When loss of N(CH3)2 from Al(N(CH3)2)2(EtCp)* to give Al(N(CH3)2)(EtCp)* and N(CH3)2* on the Al termination of Ni2Al3(10-11) is calculated with harmonic transition-state theory on optB88-vdW//rev-vdW-DF2 (remark: the same calculation in rev-vdW-DF2 missed its lab check on barriers; an adsorbate's ring lies on the surface, and has nearly left its metal; the barrier may be far too high, as the path may not begin at the reactant's lowest pose), the log10 k_fwd (s⁻¹) at 200 °C is 5.0, the log10 k_fwd (s⁻¹) at 300 °C is 6.5 and the log10 k_fwd (s⁻¹) at 400 °C is 7.6.
When the reaction C5H6* → C5H5* + H* on the Pt(111) surface is calculated with harmonic transition-state theory on r2SCAN+rVV10//rev-vdW-DF2 (remark: the same calculation in rev-vdW-DF2 missed its lab check on barriers), the log10 k_fwd (s⁻¹) at 200 °C is 6.7, the log10 k_fwd (s⁻¹) at 300 °C is 7.9, the log10 k_fwd (s⁻¹) at 400 °C is 8.8, the common logarithm of the rate constant of the back reaction in s⁻¹ per site, at 300 °C and unit coverages is 4.0 and the log10 of the reactive sticking probability at 300 °C is 0.0.
We ran harmonic transition-state theory on rev-vdW-DF2 on MoOCl3(ads) → MoCl3(ads) + O(ads) on Mo(110) at a NH precoverage of 10.7 nm⁻² (surface cell area 1.12 nm²) (remark: this method missed its lab check on clean surfaces' barriers; the layer rearranges into a higher form than its reference, and a lower one may exist; it may split as it lands; may be too fast, as any rise to the separated fragments isn't counted; further bonds break past the saddle) and found that its log10 k_fwd (s⁻¹) at 200 °C is -0.2, its log10 k_fwd (s⁻¹) at 300 °C is 2.1 and its log10 k_fwd (s⁻¹) at 400 °C is 3.6.
We ran harmonic transition-state theory on rev-vdW-DF2 on the reaction AlH(N(CH3)3)* → Al(N(CH3)3)* + H* on Al/Cu-terminated θ-CuAl2(101) (remark: this method missed its lab check on barriers) and found that its log10 k_fwd (s⁻¹) at 200 °C is 10.4, its log10 k_fwd (s⁻¹) at 300 °C is 10.9, its log10 k_fwd (s⁻¹) at 400 °C is 11.2 and its common logarithm of the rate constant of the back reaction in s⁻¹ per site, at 300 °C and unit coverages is 8.9.
We ran harmonic transition-state theory on r2SCAN+rVV10//rev-vdW-DF2 on the reaction cyclo[C(O)CCHCHCHCH]* → cyclo[CCCHCHCHCH]* + O* on Ir(100) (remark: the same calculation in rev-vdW-DF2 missed its lab check on barriers) and found that its log10 k_fwd (s⁻¹) at 200 °C is -1.9, its log10 k_fwd (s⁻¹) at 300 °C is 0.9, its log10 k_fwd (s⁻¹) at 400 °C is 2.9 and its common logarithm of the rate constant of the back reaction in s⁻¹ per site, at 300 °C and unit coverages is -3.3.
We ran harmonic transition-state theory on RPBE//rev-vdW-DF2 on CH3CH2NH2* dissociation to CH2CH2NH2* + H* on the CoSi2(110) surface exposing both Co and Si and found that its log10 k_fwd (s⁻¹) at 200 °C is 0.2, its log10 k_fwd (s⁻¹) at 300 °C is 2.3, its log10 k_fwd (s⁻¹) at 400 °C is 3.7, its common logarithm of the rate constant of the back reaction in s⁻¹ per site, at 300 °C and unit coverages is 4.7 and its log10 of the reactive sticking probability at 300 °C is -10.7.
When SiH2I2* → SiHI2* + H* on I-precovered Ni/Si-terminated NiSi(111) (5.2 I/nm²) (surface cell area 1.16 nm²) is calculated with harmonic transition-state theory on r2SCAN+rVV10//rev-vdW-DF2 (remark: the same calculation in rev-vdW-DF2 missed its lab check on clean surfaces' barriers; it may split as it lands; the layer rearranges into a higher form than its reference, and a lower one may exist), the log10 k_fwd (s⁻¹) at 200 °C is 4.1, the log10 k_fwd (s⁻¹) at 300 °C is 5.5 and the log10 k_fwd (s⁻¹) at 400 °C is 6.5.
We ran harmonic transition-state theory on rev-vdW-DF2 on the reaction RhCp(CO)2* → RhCp(CO)* + CO* on Rh(100) (remark: this method missed its lab check on barriers; an adsorbate's ring lies on the surface, and has nearly left its metal) and found that its log10 k_fwd (s⁻¹) at 200 °C is 11.5, its log10 k_fwd (s⁻¹) at 300 °C is 11.7 and its log10 k_fwd (s⁻¹) at 400 °C is 11.9.
When CH3OH(a) → CH3(a) + OH(a) on oxygen-precovered ruthenium (10-15) at 8.9 O nm⁻² (surface cell area 1.35 nm²) is calculated with harmonic transition-state theory on optB88-vdW//rev-vdW-DF2 (remark: the same calculation in rev-vdW-DF2 missed its lab check on clean surfaces' barriers; the search may have missed a lower arrangement of the layer), the log10 k_fwd (s⁻¹) at 200 °C is -4.3, the log10 k_fwd (s⁻¹) at 300 °C is -1.2, the log10 k_fwd (s⁻¹) at 400 °C is 0.9 and the log10(reaction probability per collision from the gas) at 300 °C, site blocking by the layer ignored is -8.3.
When the reaction Ru(C6H6)(chd)* → Ru(cyclo[CCHCHCHCHCH])(chd)* + H* on Al-terminated RuAl(100) precovered with 16.1 H per nm² (1.61 nm² cell, chd: 1,3-cyclohexadiene) is calculated with harmonic transition-state theory on RPBE//rev-vdW-DF2 (remark: the barrier may be too high, as the path starts above the reactants' lowest state; may be too fast, as any rise to the separated fragments isn't counted), the log10 k_fwd (s⁻¹) at 200 °C is 1.0, the log10 k_fwd (s⁻¹) at 300 °C is 3.2 and the log10 k_fwd (s⁻¹) at 400 °C is 4.7.
We ran harmonic transition-state theory on r2SCAN+rVV10//rev-vdW-DF2 on cleavage of AlCl3* into AlCl2* and Cl* on Al3Sc(111) with Al/Sc termination and 3.0 preadsorbed Cp per nm² (surface cell area 2.03 nm²) (remark: the same calculation in rev-vdW-DF2 missed its lab check on clean surfaces' barriers; the surface itself rearranges; the saddle has no imaginary mode on a rigid slab; may include a further rebuilding of the surface; may be too fast, as any rise to the separated fragments isn't counted) and found that its log10 k_fwd (s⁻¹) at 200 °C is 8.4, its log10 k_fwd (s⁻¹) at 300 °C is 9.1 and its log10 k_fwd (s⁻¹) at 400 °C is 9.6.
When the reaction CH3* → CH2* + H* on Si/Ti-terminated Ti5Si3(0001) is calculated with harmonic transition-state theory on rev-vdW-DF2 (remark: this method missed its lab check on barriers; the program warned about an electronic state), the log10 k_fwd (s⁻¹) at 200 °C is 3.4, the log10 k_fwd (s⁻¹) at 300 °C is 5.2, the log10 k_fwd (s⁻¹) at 400 °C is 6.5 and the common logarithm of the rate constant of the back reaction in s⁻¹ per site, at 300 °C and unit coverages is -2.0.